First-principles data

In4NP2As (space group R3m, rhombohedral), at 2 GPa by DFT (PBEsol) (remark: without LO-TO splitting) -> ω_max(Γ) 499 cm-1
CdHfN2 (cadmium hafnium nitride) (space group R-3m, rhombohedral), -0.8% biaxial strain in the (0001) plane by r²SCAN+SOC -> calculated Eg (direct) 2.521 eV
LaAuN (lanthanum gold nitride) (space group P4/nmm, tetragonal) by optPBE-vdW -> c33 174.1 GPa, c44 44.83 GPa, Poisson's ratio νH in the Hill approximation 0.295, polycrystalline longitudinal sound velocity 4.111 km s⁻¹, aggregate shear-wave velocity VS 2.217 km s⁻¹, Debye temperature derived from elastic moduli 277.3 K
Sc-Pt-Zn compound ScPt2Zn3 (space group P6/mmm, hexagonal), +0.5% biaxial strain in the (0001) plane by r²SCAN+D3(BJ) -> electronic density of states near the Fermi level (within about 0.2 eV) 0.527 states/eV per atom, strain energy 0.660 meV atom⁻¹, direction-averaged in-plane stress σip (positive for tension) 1.238 GPa
InGaAlN3 (indium gallium aluminum nitride) (space group P6_3mc, hexagonal) by DFT (r2SCAN) -> hole effective mass (harmonic mean over directions) 0.528 m₀
AlIn2P2As (space group I-4m2, tetragonal), +1.6% biaxial strain in the (001) plane by DFT (r2SCAN) -> calculated Eg (direct) 1.332 eV
SrCa2LiN (strontium calcium lithium nitride) (space group P4/mmm, tetragonal) by DFT (PBEsol) -> electron-phonon resistivity at 300 K 24 μΩ-cm
K2Li2HfTe4 (potassium lithium hafnium telluride) (space group C222, orthorhombic) by rev-vdW-DF2 -> enthalpy of formation -1.0 eV per atom
Cs2SrOsO6 (cesium strontium osmium oxide) (space group Fm-3m, cubic) by r²SCAN+D3(BJ) -> electron effective mass m* 0.86 m₀
Ti-Zn-Sn compound Ti2ZnSn (space group P4/mmm, tetragonal) by HSEsol (remark: without LO-TO splitting) -> ω_max(Γ) 307 cm-1
1T-HfSe2, +0.5% uniaxial strain along [0001] by SCAN+rVV10 -> atomic volume 25 Å3/atom
Hf-Mn-Ru compound HfMnRu2 (space group P4/mmm, tetragonal), on the lattice of NbMnRu2 by DFT (r2SCAN) -> magnetic moment 0.9 Bohr magnetons per atom
RbK2YI6 (rubidium potassium yttrium iodide) (space group R-3, rhombohedral) by DFT (PBEsol) -> atomic volume 48 Å3/atom
CdSnBiSb (cadmium tin bismuth antimonide) (space group Cm, monoclinic) by r²SCAN+SOC -> electronic density of states near the Fermi level (within about 0.4 eV) 0.257 states/eV per atom
Mg3ZnO4 (magnesium zinc oxide) (space group R-3m, rhombohedral), -1.6% uniaxial strain along [1-100] by AM05 -> calculated Eg (direct) 3.419 eV
Ba-Y-Pd-Ga compound BaYPd2Ga2 (space group P-3m1, trigonal) by DFT (r2SCAN) -> electron-phonon resistivity at 300 K 47 μΩ-cm